Computed values

- VWO4 in I4_1md, #109: r²SCAN+U net magnetization 0.50 Bohr magnetons per atom
- CsCuPTeSe2 in P21/c: r²SCAN net magnetization 0.00 Bohr magnetons per atom
- Ca2MgC3P2 in P-3m1: r²SCAN net magnetization 0.00 Bohr magnetons per atom
- rhombohedral antimony telluride: rev-vdW-DF2 net magnetization 0.00 Bohr magnetons per atom
- MgTi5O8 in F-43m, #216: r²SCAN net magnetization 0.00 Bohr magnetons per atom
- CsSbP2S6 in P3: r²SCAN+rVV10 net magnetization 0.00 Bohr magnetons per atom
- KFePtO4 in P2_1/m, #11: r²SCAN+U net magnetization 0.00 Bohr magnetons per atom
- GaSbO4 in I41md: r²SCAN net magnetization 0.00 Bohr magnetons per atom
- MnCo2B4 in Immm, #71: r²SCAN net magnetization 0.00 Bohr magnetons per atom
- KBaSr2Bi4O12 in P1: r²SCAN net magnetization 0.00 Bohr magnetons per atom
- VMn2Co3Ge2Si in Amm2, #38: r²SCAN net magnetization 1.38 Bohr magnetons per atom
- HfTa3Ge4As4 in P4mm: r²SCAN net magnetization 0.00 Bohr magnetons per atom
- BiPd4Te7 in R3, #146: r²SCAN net magnetization 0.00 Bohr magnetons per atom
- TaReSi4 in F222, #22: HSE06 net magnetization 0.00 Bohr magnetons per atom
- PbPoO3 in Cc, #9: r²SCAN net magnetization 0.00 Bohr magnetons per atom
- Sc2SbBr2 in P-3m1: r²SCAN net magnetization 0.00 Bohr magnetons per atom
- tetrapalladium sulfide in P-42_1c, #114: r²SCAN net magnetization 0.00 Bohr magnetons per atom
- Li2ZnSnTe4 in I-4, #82: r²SCAN+rVV10 net magnetization 0.00 Bohr magnetons per atom
- Ca2PbS3 in Cmcm: r²SCAN+rVV10 net magnetization 0.00 Bohr magnetons per atom
- Tl2Nb2O7 in I2_12_12_1, #24: SCAN net magnetization 0.00 Bohr magnetons per atom
- Bi5Ga4O11 in Pmc2_1, #26: r²SCAN+rVV10 net magnetization 0.00 Bohr magnetons per atom
- Zr3Cu2AlN in Fd-3m, #227: PBEsol net magnetization 0.00 Bohr magnetons per atom
- Lu3BN in R-3m, #166: r²SCAN net magnetization 0.00 Bohr magnetons per atom
- CdZnInSbTe2 in Cm: r²SCAN+rVV10 net magnetization 0.00 Bohr magnetons per atom